Calculated properties

r²SCAN gives the (100) surface of WO3 in P2 an ionization energy of 8.21 eV. r²SCAN gives Y5RhAu9 in Cm a shear modulus of 37 GPa and a Young's modulus of 101 GPa. r2SCAN+rVV10 gives SnF3 in R-3c a plasma frequency along a of 3.56 eV, a plasma frequency along b of 3.56 eV, a plasma frequency along c of 3.56 eV and a highest plasma frequency of any direction of 3.56 eV. strained cells' stresses (r2SCAN) predicts that TeSe2 in No. 13 (temperature: 300, bands: hse06, carriers: holes, doping: 19) has a longitudinal modulus, as AMSET was given it of 19 GPa. r²SCAN gives MgCaN in No. 166 a shear modulus of 34 GPa and a Young's modulus of 88 GPa. r2SCAN+DMFT at 600 K with a fixed double counting gives Sn3Mn3La2Sr in No. 129 (double counting: fixed, bands: r2scan, kelvin: 600, wavelength: 5000) a paramagnet's gap in DMFT's optics of 0.0 eV, a reflectance at 5000 nm by DMFT of 69 %, an absorption coefficient at 5000 nm by DMFT of 13.7 per μm, a weight of the conductivity under 0.5 eV by DMFT, as a share of the bands' of 49 %, a solar absorptance of a flat surface by DMFT of 54 % and a daylight transmittance of a metal's 10 nm film by DMFT of 32 %. r2SCAN+rVV10 predicts that GeSb in No. 12 has a shear modulus of 23 GPa and a Young's modulus of 55 GPa. r²SCAN gives CoLuTe in No. 216 a shear modulus of 66 GPa and a Young's modulus of 167 GPa. HSE06+D3 gives BHF2 in No. 63 a theoretical band gap of 8.92 eV. rev-vdW-DF2 gives PdGeS3 in No. 12 a volume of 21.6 Å³ per atom. r²SCAN predicts that CoFeGe4 in No. 65 has a largest atomic moment of 0.82 μB, a magnetisation of 0.12 T, a size of the spin polarisation at Fermi level of 98 % and a lead of parallel spins over the best other order of 11 meV per magnetic atom. r²SCAN predicts that Sn3AgCa3 in No. 12 has a volume of 28.0 Å³ per atom.